Calculated properties

At the LAK on r2SCAN geometries level, an O atom (bonded to 1 Ga and 2 Zn; 2.99 Å from the defect) at interstitial H (charge -1; as H on metal; nearest metals Zn at 1.7 Å, In at 2.1 Å, Zn at 2.9 Å, In at 2.9 Å and Ga at 3.3 Å) in amorphous InGaZnO4 of low density (4.75 g/cm³) (remark: such values missed their lab check; a learned potential made the glass; usually not the lowest form at this charge) shows a C_Q (e²qQ/h) of ¹⁷O of 4.68 MHz.

At the DD-r2SCAN level, the silicon self-interstitial in low quartz (silicon(IV) oxide) (spin magnetic moments of 0 and 1 μB in charge states +2 and +1, respectively, metastable in charge state +1) (remark: one vibration describes it poorly; such values missed their lab check) shows a Huang-Rhys parameter for charge state +2, from the relaxed geometry of charge state +1 of 54, an effective vibrational quantum ħΩ at charge +2 along the generalized coordinate Q between charge states +2 and +1 of 21 meV, a Huang-Rhys parameter for charge state +1, from the relaxed geometry of charge state +2 of 110, an effective vibrational quantum ħΩ at charge +1 along the generalized coordinate Q between charge states +2 and +1 of 17 meV, a FWHM at 0 K of the luminescence from electron capture by a centre of charge +2 of 0.55 eV and a PL FWHM (0 K, hole capture, initial charge +1) of 0.50 eV.